DFT results

SevenNet-0 (machine-learned potential) gives MgAc2O4 (I4/mmm, #139) a lowest optical phonon at the zone centre (negative if imaginary) of 31.71 cm⁻¹. r2SCAN+rVV10 predicts that C2H9N4O4P (Cc, #9) (remark: doubtful) has a mean electron effective mass of 3.30 m_e. DFT (r2SCAN) predicts that Co2PtPd (P4/nmm, #129) has a density of states within about 0.2 eV of the Fermi level of 0.702 states/eV per atom, a spin polarisation near the Fermi level of -59.17 %, a largest spin moment on one atom of 2.224 μB and an orbital moment of the most magnetic element of 0.097 μB. r2SCAN+D3(BJ) gives SiSSe (I-4m2, #119) an energy relative to the Pmm2 order of 0.754 meV/atom. DFT (PBEsol) predicts that tetrabasic lead sulfate (Pb5SO8) (+1% (001) biaxial strain) (remark: without LO-TO splitting) has a highest zone-center phonon frequency of 1058 cm-1. DFT (r2SCAN) gives Ta2WCo9 (R3m, #160) (+1.5% (10-10) biaxial strain) a volume of 11.7 Å³/atom. MACE-MPA-0 (machine-learned potential) predicts that Ti2W7 (P-3m1, #164) (under uniaxial strain of +3.6% in the [1-100] direction, other dimensions fixed) has an energy relative to the unstrained cell of 26.05 meV/atom and a uniaxial stress, positive in tension of 13.65 GPa. PET-OMat-S (machine-learned potential) gives MgCd7S4Se4 (P3m1, #156) an elastic constant C44 of 14.81 GPa, a Poisson's ratio (Hill average) of 0.348, a longitudinal speed of sound in a polycrystal of 3.865 km/s, a transverse speed of sound in a polycrystal of 1.867 km/s and an elastic Debye temperature of 206.7 K. DFT (r2SCAN) predicts that Ag3AuO6 (P1) has a lattice constant a of 3.740 Å, a lattice constant b of 5.546 Å, a lattice constant c of 6.715 Å, a density of 8.050 g/cm³ and a mean distance to the nearest neighbour of 1.981 Å. OFR2 gives Cr (chromium metal) (Im-3m, #229) (-0.5% (001) biaxial strain) a density of states within about 0.2 eV of the Fermi level of 0.650 states/eV per atom, a mean Fermi velocity of 5.491 10⁵ m/s, an energy relative to the unstrained cell of 1.063 meV/atom and a mean in-plane stress, positive in tension of -3.084 GPa. PET-OMAD-S (machine-learned potential) predicts that NbTaAl (P6_3/mmc, #194) (remark: without LO-TO splitting) has a highest zone-center phonon frequency of 349 cm-1. DFT (r2SCAN) gives Li10Zn4O9 (P4_2/nmc, #137) (+1.5% (001) biaxial strain) a mean electron effective mass of 0.52 m_e. DFT (r2SCAN) predicts that Na2MgCl2Br2 (Cmmm, #65) has a volume of 25.6 Å³/atom. TM gives HfVS3Te (P3m1, #156) (+1.5% (0001) biaxial strain) a density of states within about 0.2 eV of the Fermi level of 0.444 states/eV per atom, a spin polarisation near the Fermi level of 75.55 % and a largest spin moment on one atom of 1.333 μB. DFT (PBEsol) predicts that SrPbW2O8 (I-4, #82) has a hole mass (harmonic mean over directions) of 2.154 m_e. PET-OMat-S (machine-learned potential) predicts that Cu7Sn3 (C2/m) (+3% uniaxial strain along [001]) has a volume of 15.4 Å³/atom. MACE-MPA-0 (machine-learned potential) predicts that NaLi2YP2 (P-3m1) (on the lattice of NaLi2AcP2) has a shear modulus (Hill average) of 26.05 GPa, a Young's modulus (Hill average) of 55.36 GPa, an elastic constant C11 of 81.71 GPa, an elastic constant C12 of 17.96 GPa, an elastic constant C13 of 4.26 GPa and an elastic constant C33 of 19.93 GPa. DFT (PBEsol) predicts that Hf2CoN2 (I4/mmm, #139) (remark: doubtful) has a net magnetic moment of 0.04 μB/atom. r2SCAN-L gives Hf4NbN4 (I4/m, #87) (pressure: 20 GPa) a density of states within about 0.2 eV of the Fermi level of 0.299 states/eV per atom. DFT (r2SCAN) predicts that Ca2ZnSb2 (C2/m, #12) (+1% (010) biaxial strain) has a lattice constant a of 12.40 Å, a lattice constant b of 4.356 Å, a lattice constant c of 11.93 Å, a density of 4.647 g/cm³, a mean distance to the nearest neighbour of 2.879 Å and a shortest distance from Zn to its first shell of neighbours of 2.681 Å. AM05 gives CdSnMg2Te4 (I-4, #82) a hole mass (harmonic mean over directions) of 0.589 m_e. vdW-DF-cx gives In3GaAl2As6 (Cm, #8) a mean electron effective mass of 0.03 m_e. rVV10 predicts that C12H8N2Te4 (P-1, #2) has a volume of 13.2 Å³/atom. rev-vdW-DF2 gives CO2 (carbon dioxide) (Pbcn, #60) (pressure: 0.5 GPa) (remark: doubtful) a hole mass (harmonic mean over directions) of 2.897 m_e. DFT (PBEsol) gives Na2ScTiS4 (P2/m, #10) (remark: doubtful) a density of states within about 0.2 eV of the Fermi level of 0.465 states/eV per atom. DFT (PBEsol) predicts that Ba2CoPO6 (Fm-3m, #225) has a net magnetic moment of 0.40 μB/atom. hybrid DFT (HSE06) predicts that MgZrIn (P4/nmm) (remark: without LO-TO splitting) has a highest zone-center phonon frequency of 215 cm-1. hybrid DFT (HSE06) gives CoNi3 (P4/nmm) (remark: doubtful: the cell isn't fully relaxed) a density of states within about 0.2 eV of the Fermi level of 0.492 states/eV per atom, a spin polarisation near the Fermi level of -50.61 % and a largest spin moment on one atom of 2.086 μB. As measured, CoNi3 (Fm-3m) has an ordered moment of 1.9 μB (for Co, neutron diffraction). GAM predicts that SrNiMnGe2 (I-4m2, #119) (-1% (110) biaxial strain) has a density of states within about 0.2 eV of the Fermi level of 0.512 states/eV per atom, a spin polarisation near the Fermi level of 19.43 % and a largest spin moment on one atom of 3.660 μB. DFT (r2SCAN) gives Cr2AuSe4 (Fd-3m, #227) a net magnetic moment of 0.77 μB/atom. HSEsol predicts that Be2BO3H (R-3c, #167) (+3% biaxial strain parallel to (0001), zero out-of-plane strain) has a computed smallest direct gap of 7.396 eV. LAK predicts that Sc3IrO6 (R-3, #148) (remark: doubtful) has a hole mass (harmonic mean over directions) of 2.413 m_e.